Within r2SCAN+rVV10 with HSE06 band edges, orthorhombic V$_2$B$_3$ (010)/cubic ZrO$_2$ (111) (remark: this method failed a lab check: a barrier's change between two metals on one substrate) is found to have a Schottky barrier height for electrons of 1.43 eV and a Schottky barrier height for holes of 3.56 eV.
Within r2SCAN+rVV10 with HSE06 band edges, the interface between Ti (0001) and InTaO$_4$ (010) (wolframite structure) is found to have a Schottky barrier height for electrons of 1.25 eV.
Within r2SCAN with HSE06 band edges, Cr deposited on AlAs (001) (remark: this method failed a lab check: a barrier's change between two contacts on one III–V crystal; this method failed a lab check: a barrier's change between two nitrides or other such compounds on Si or Ge) is found to have a Schottky barrier height for electrons of 0.80 eV and a Schottky barrier height for holes of 1.19 eV.
β-W (111)/InSe (0001) (P$\bar{6}$m2) was studied in r2SCAN+rVV10 with HSE06 band edges (remark: this method failed a lab check: a barrier's change between two metals on one substrate), where its Schottky barrier height for electrons equals 0.69 eV and its Schottky barrier height for holes equals 0.42 eV.
Si in place of Ge at the interface of NiGe(010) on Ge(001) (1.55×10¹⁴ per cm²) was studied in r2SCAN (remark: the Fermi level reaches a band edge; an idealized interface; this method failed its lab check), where its n-type Schottky barrier Φ$_{Bn}$ equals 0.35 eV and its Φ$_{Bp}$ equals 0.01 eV.
Within r2SCAN with HSE06 band edges, V$_3$Si deposited on Si (111) (remark: this method failed its lab check) is found to have a Schottky barrier height for electrons of 0.45 eV and a Schottky barrier height for holes of 0.66 eV.
Within r2SCAN with HSE06 band edges, YIn deposited on Si (001) (remark: this method failed its lab check) is found to have a Schottky barrier height for electrons of 0.05 eV and a Schottky barrier height for holes of 1.07 eV.
Within HSE06, Sb_Ge at the Y$_3$Ge$_5$(0001)/Ge(111) interface (impurity sheet density 1.2×10¹⁴ cm⁻²) (remark: an idealized interface; the same calculation in r2SCAN failed its lab check) is found to have an n-type Schottky barrier Φ$_{Bn}$ of 0.10 eV and a Φ$_{Bp}$ of 0.65 eV.
Within r2SCAN with HSE06 band edges, HfSn on 6H-SiC(000-1) (remark: this method failed its lab check) is found to have a Schottky barrier height for electrons of 0.98 eV and a Schottky barrier height for holes of 1.93 eV.
TiAl$_2$ deposited on O-terminated diamond (001) was studied in r2SCAN with HSE06 band edges (remark: this method failed its lab check), where its Schottky barrier height for electrons equals 3.14 eV and its Schottky barrier height for holes equals 2.15 eV.
Within r2SCAN with HSE06 band edges, ScRh deposited on 3C-SiC (001) (remark: this method failed its lab check) is found to have a Schottky barrier height for electrons of 0.74 eV and a Schottky barrier height for holes of 1.48 eV.
rock-salt NdTe (100)/rhombohedral B$_6$P (10$\bar{1}$1) was studied in r2SCAN+rVV10 with HSE06 band edges (remark: this method failed a lab check: a barrier's change between two metals on one substrate; 4f levels left out), where its Schottky barrier height for electrons equals 1.07 eV and its Schottky barrier height for holes equals 2.14 eV.
the VSe$_2$/1L-SnS junction was studied in r2SCAN+rVV10 with HSE06 band edges (remark: this method failed a lab check: a barrier's change between two contacts, against spectra), where its Schottky barrier height for electrons equals 1.795 eV and its Schottky barrier height for holes equals 0.342 eV.
MoIr3 on InGaAs2(110) was studied in r2SCAN with HSE06 band edges (remark: this method failed its lab check), where its Schottky barrier height for electrons equals -0.48 eV and its Schottky barrier height for holes equals 1.00 eV.
Within r2SCAN with HSE06 band edges, Ru2Si on AlN(0001) (remark: this method failed its lab check) is found to have a Schottky barrier height for electrons of 2.39 eV and a Schottky barrier height for holes of 3.21 eV.
AuAl$_2$ deposited on GaSb (001) was studied in r2SCAN with HSE06 band edges (remark: this method failed a lab check: a barrier's change between two contacts on one III–V crystal; this method failed a lab check: a barrier's change between two nitrides or other such compounds on Si or Ge), where its Schottky barrier height for electrons equals 0.48 eV and its Schottky barrier height for holes equals 0.05 eV.
Within r2SCAN with HSE06 band edges, Mo2C on GaN(0001) (remark: this method failed its lab check) is found to have a Schottky barrier height for electrons of 1.57 eV and a Schottky barrier height for holes of 1.59 eV.
Within r2SCAN+rVV10 with HSE06 band edges, Cmcm ScGe(010) on C2/c VS4(11-1) (remark: this method failed a lab check: a barrier's change between two metals on one substrate) is found to have a Schottky barrier height for electrons of 0.68 eV and a Schottky barrier height for holes of 0.88 eV.
Within r2SCAN with HSE06 band edges, Ni2Ga3 on InGaAs2(001) (remark: this method failed its lab check) is found to have a Schottky barrier height for electrons of -0.05 eV and a Schottky barrier height for holes of 0.57 eV.
Within r2SCAN with HSE06 band edges, TaN deposited on In$_2$AsP (110) (remark: this method failed a lab check: a barrier's change between two contacts on one III–V crystal; this method failed a lab check: a barrier's change between two nitrides or other such compounds on Si or Ge) is found to have a Schottky barrier height for electrons of -0.19 eV and a Schottky barrier height for holes of 0.94 eV.
Within r2SCAN+rVV10 with HSE06 band edges, the interface between Cu (001) and La$_2$SiO$_5$ (100) (X1 oxyorthosilicate structure) is found to have a Schottky barrier height for electrons of 2.43 eV.
Sc$_3$CoC$_4$ deposited on CdS (0001) was studied in r2SCAN with HSE06 band edges (remark: this method failed its lab check), where its Schottky barrier height for electrons equals -0.05 eV and its Schottky barrier height for holes equals 2.21 eV.
Within r2SCAN+rVV10 with HSE06 band edges, R-3m MoB2(10-14) on Fdd2 Ba3P4(010) (remark: this method failed a lab check: a barrier's change between two metals on one substrate) is found to have a Schottky barrier height for electrons of 0.26 eV and a Schottky barrier height for holes of 0.81 eV.
Within r2SCAN+rVV10 with HSE06 band edges, tetragonal MoSi$_2$ (101)/wurtz-stannite AgCd$_2$GaS$_4$ (010) (remark: this method failed a lab check: a barrier's change between two metals on one substrate) is found to have a Schottky barrier height for electrons of 0.61 eV and a Schottky barrier height for holes of 1.61 eV.
YAs deposited on β-Ga$_2$O$_3$ (100) was studied in r2SCAN with HSE06 band edges (remark: this method failed its lab check), where its Schottky barrier height for electrons equals 1.87 eV and its Schottky barrier height for holes equals 2.31 eV.
Within r2SCAN with HSE06 band edges, HfH$_2$ deposited on AlN (0001) (remark: this method failed its lab check) is found to have a Schottky barrier height for electrons of 1.45 eV and a Schottky barrier height for holes of 4.15 eV.
ScPt$_3$ deposited on AlN (0001) was studied in r2SCAN with HSE06 band edges (remark: this method failed its lab check), where its Schottky barrier height for electrons equals 3.06 eV and its Schottky barrier height for holes equals 2.55 eV.
Within r2SCAN with HSE06 band edges, SnP3 on GaN(0001) (remark: this method failed its lab check) is found to have a Schottky barrier height for electrons of 0.70 eV and a Schottky barrier height for holes of 2.45 eV.
As_Ge at the NiGe(101)/Ge(111) interface (impurity sheet density 1.79×10¹⁴ cm⁻²) was studied in HSE06 (remark: a lone dopant may differ; an idealized interface; the same calculation in r2SCAN failed its lab check), where its n-type Schottky barrier Φ$_{Bn}$ equals 0.50 eV and its Φ$_{Bp}$ equals 0.25 eV.
amorphous Al2Hf2O7 on monolayer WSe2 was studied in r2SCAN with hybrid band edges (remark: a learned potential made the glass; this method failed its lab check), where its conduction band discontinuity (insulator minus the semiconductor) equals 1.553 eV and its valence band discontinuity (barrier for holes from the semiconductor into the insulator) equals 3.326 eV.
Rh2Ge on Cd2SeTe(110) was studied in r2SCAN with HSE06 band edges (remark: this method failed a lab check: a barrier's change between two contacts on one III–V crystal; this method failed a lab check: a barrier's change between two nitrides or other such compounds on Si or Ge), where its Schottky barrier height for electrons equals -0.03 eV and its Schottky barrier height for holes equals 1.12 eV.
VRh$_3$ deposited on SiGe (110) was studied in r2SCAN with HSE06 band edges (remark: this method failed its lab check), where its Schottky barrier height for electrons equals 0.78 eV and its Schottky barrier height for holes equals 0.26 eV.